DFT results

Q: What does r2SCAN+U give for trigonal MnIrAsO<sub>6</sub> (No. 163)?
A: The bulk over shear modulus is 1.85, the longitudinal sound speed is 5.57 km/s, the transverse sound speed is 3.12 km/s, the mean sound speed is 3.47 km/s, the Debye temperature is 469 K and the minimum lattice thermal conductivity is 1.4 W/(m K).

Q: What does r2SCAN+rVV10 give for triclinic C<sub>12</sub>H<sub>21</sub>ClO<sub>3</sub>Sn<sub>2</sub> (No. 2)?
A: The electron effective mass is 0.69 m_e.

Q: What does r2SCAN give for PtCrPaO6 (P-31c)?
A: The field gradient Vzz (Cr) is -0.009 ×10²¹ V/m², the field gradient's asymmetry (Cr) is 0.00, the quadrupole coupling size (Cr) is 0.033 MHz, the highest NQR line (Cr) is 0.017 MHz, the field gradient Vzz (O) is 13.1 ×10²¹ V/m² and the field gradient's asymmetry (O) is 0.51.

Task: estimate the r2SCAN+rVV10 shifted to the HSE06 gap result for Pb2InBr5 (P21/c).
Answer: refractive index at long wavelengths 2.40, electronic permittivity 5.74, refractive index at 589 nm 2.56, birefringence at long wavelengths 0.046, birefringence at 589 nm 0.062 and Abbe number 11

Task: estimate the r2SCAN result for tetragonal Ni<sub>5</sub>Si<sub>3</sub> (No. 108).
Answer: mean Bader charge (Ni) -0.28 e and mean Bader charge (Si) 0.47 e

Task: estimate the r2SCAN result for rhombohedral ScMg<sub>3</sub>Rh<sub>4</sub> (No. 166).
Answer: mean Bader charge (Sc) 1.56 e, mean Bader charge (Mg) 1.58 e and mean Bader charge (Rh) -1.58 e

Q: What does r2SCAN give for Ag2Au3 (I4/mmm) (remark: metallic, and in good metals electrons carry most of the heat)?
A: The electronic thermal conductivity by Wiedemann Franz at 300 K is 240 W/(m K), the bulk over shear modulus is 5.13, the longitudinal sound speed is 3.30 km/s, the transverse sound speed is 1.30 km/s, the mean sound speed is 1.47 km/s, the Debye temperature is 169 K and the minimum lattice thermal conductivity is 0.49 W/(m K).

Q: What does r2SCAN give for orthorhombic ScPtGaSi (No. 36)?
A: The nearest neighbours (Pt–Si) is 2.47 Å, the nearest neighbours (Ga–Si) is 2.50 Å and the nearest neighbours (Sc–Pt) is 2.79 Å.